r2SCAN+rVV10 run on zinc-blende BAs finished: density = 5.23 g/cm³, energy above competing phases = 10 meV/atom, cohesive energy = 4.78 eV/atom; vs measured: density 5.22 g/cm³ (zincblende, 300 K)